Calculated properties

1. MgAl2O4 spinel (space group Fd-3m), Bi on Mg's site: DFT-r2SCAN Bader charge of the Bi atom in charge state +3 2.48 e, Bader charge of the Bi atom in charge state +2 2.18 e, Bader charge of the Bi atom in charge state +1 1.97 e, Bader charge of the Bi atom in charge state 0 1.37 e, Bader charge of the Bi atom in charge state -1 0.75 e
2. α-cristobalite SiO2(101) surface with 4.9 single silanol groups per nm², O atom (in C2H5OSb; bonded to C and Sb) of the adsorbed product of the step O-Sb(OEt)2* + H → O-Sb(OEt)* + EtOH (earlier: Sb(OEt)3 binds at O-H and loses OEt as EtOH), coverage = 0.61/nm2: r²SCAN on r²SCAN+rVV10 geometries (remark: the product may have lower forms) ground-state partial charge on O from Bader analysis -1.17 e
3. F-43m CdTe containing 2.3×10²⁰ cm⁻³ of I_Te defects (1.56% of Te sites), periodic dopant array, charge state q = 0, cell fixed to the undoped r2SCAN+rVV10 lattice, no SOC: LAK on r²SCAN geometries (remark: the same calculation in HSE06 missed its lab check) shift of the absorption onset to higher energy on filling the rigid bands of the undoped host with as many electrons 0.819 eV, rigid-band electron optical effective mass of the undoped host at equal carrier density 0.276 m0, unscreened plasmon energy of the undoped host at matched electron density in the rigid-band approximation (RBA) 1.06 eV
4. amorphous oxide with a metal composition of In:Ga:Zn = 3:1:1, O atom (bonded to 3 In; 3.88 Å from the defect) at an O vacancy (charge 0; the missing O was bonded to 2 In and 2 Zn; nearest metals Zn at 1.5 Å, In at 1.9 Å, In at 2.3 Å, Zn at 2.3 Å and Zn at 3.5 Å): HSE06 on r²SCAN geometries (remark: such values missed their lab check; a learned potential made the glass; it may ionize in a larger cell) ¹⁷O quadrupole coupling constant (C_Q) 4.03 MHz
5. zinc-blende SiGe, Ni-on-Si substitution, an ordered alloy, charge -1, spin 1/2, about Cs symmetry, nucleus: Ni with 4 Ge at 2.29 to 2.35 Å, part of the defect and with the most spin: DFT-HSE06 (remark: transition-metal guests' couplings missed their lab check; not the lowest state that a search found; not HSE06's ground state; much of the isotropic part may be the PAW potential's error; the orbital term is left out, and may be large) principal component of A(⁶¹Ni) with the smallest absolute value 13.9 MHz, intermediate-magnitude principal value of the ⁶¹Ni hyperfine tensor -36.3 MHz, largest-magnitude eigenvalue of the nickel-61 hyperfine coupling tensor 98.3 MHz, core-polarization component of the isotropic ⁶¹Ni HFCC 76.3 MHz
6. reaction Al(N(CH3)2)2Cl* → Al(N(CH3)2)Cl* + N(CH3)2* on Al/Cu-terminated θ-CuAl2(101): harmonic transition-state theory on rev-vdW-DF2 (remark: this method missed its lab check on barriers) base-10 logarithm of the forward reaction rate constant in s⁻¹ at 200 °C 7.4, base-10 logarithm of the forward reaction rate constant in s⁻¹ at 300 °C 8.5, base-10 logarithm of the forward reaction rate constant in s⁻¹ at 400 °C 9.4, log₁₀(k_−1/s⁻¹), reverse step, per site with θ = 1 for each reacting adsorbate, T = 300 °C 8.7, common logarithm of the reaction probability per molecule striking the surface from the gas at 300 °C 0.0
7. P42/nmc Hf0.5Zr0.5O2 with Se replacing 1.56% of the anions, cell and ions relaxed to zero stress, single Hf16Zr16O63Se SQS cell: r²SCAN+rVV10 (remark: the tetragonal cell is distorted, and is tetragonal only on average) Bader charge of Hf (average) 2.72 e, Bader charge of Zr (average) 2.69 e, Bader charge of O (average) -1.36 e, Bader charge of Se (average) -1.07 e
8. NbB2 (space group P6/mmm, no. 191), Na_i migration: DFT-r2SCAN Bader atomic charge of sodium in the transition-state configuration 0.68 e, Na magnetic moment at the saddle point 0 μ_B, relaxation volume at the saddle point 19.7 Å3, d_min(Na-B) at the TS 1.95 Å, d_min(Na-Nb) at the TS 2.13 Å
9. SiH2I2/PF3-covered tetragonal MoSi2(112) (Si-terminated, 4.0 PF3/nm²), 1.24 nm² surface supercell: rev-vdW-DF2 (remark: the surface itself rearranges; the layer rearranges into a lower form than its reference; an adsorbed state may be short-lived; the layer has a lower arrangement that the search missed; the search may have missed a lower arrangement of the layer) nearest surface Si distance from adsorbate I 3.13 Å, length of the longest I-Si bond within the adsorbed species 2.50 Å, length of the longest Si-H bond within the adsorbed species 1.49 Å
10. gas-phase dissociative electron attachment e⁻ + FeCpCl → FeCp⁻ + Cl: CCSD(T)//ωB97X-D3(BJ) (remark: not checked against measurements) reaction threshold energy from thermochemistry at 0 K 3.98 eV
11. N on Si's site near the interface of pseudomorphic Si0.75Ge0.25 on Si(001), 0.3 Å into the Si0.75Ge0.25 from interface 1, at a site bonded to 1 Ge + 3 Si: DFT-HSE06 (remark: one site in one model; this method missed its lab check) defect level (0/-1) above EV of silicon 0.84 eV, distance of the (0/-1) trap level below EC of Si 0.29 eV
12. aqueous species Au(C2H3O2)2⁻, linear, singlet, ligand bound by 2 carboxyl O; ligand, in any protonation state: acetate: ωB97M-V/SMD//B3LYP-D4 with no outer waters Wiberg bond order of the Au–O(carboxyl) bond 0.35
13. MoP (space group P-6m2, no. 187), Na_i migration: PBEsol on r²SCAN geometries (remark: not checked against measurements) migration energy for three-dimensional diffusion 0.76 eV, transition-state solution energy of Na, highest saddle, vs. elemental bulk Na 8.46 eV
14. SiCl3F adsorbed on the (131) surface of C54-phase TiSi2 with mixed Si/Ti termination (lattice parameters a < b < c): rev-vdW-DF2 ΔZPE_ads 0.01 eV, net adsorbate charge (Bader partitioning of the electron density) -0.09 e, ΔWF on adsorption, 1.11 nm² per adsorbate -0.37 eV, highest harmonic vibrational frequency of the adsorbate 898 cm⁻¹
15. InN (hexagonal, P63mc) with 6.25% C occupancy on the In site (2.0×10²¹ cm⁻³), neutral dopant array, unrelaxed cell (undoped r2SCAN lattice), site symmetry m, SOC off: DFT-r2SCAN (remark: not checked against measurements; the host is distorted throughout the cell; the mass is rough, as the band is strongly mixed) folding-corrected band slope dE/dk at the Fermi surface relative to the undoped band's 0.85
16. H2O* → OH* + H* on Ir(211) precovered with 1.6 hfac nm⁻², 1.82 nm² cell, hfac: hexafluoroacetylacetonate: RPBE//rev-vdW-DF2 (remark: any barrier to entering the layer is left out) saddle-point energy with respect to the gaseous reactant 0.41 eV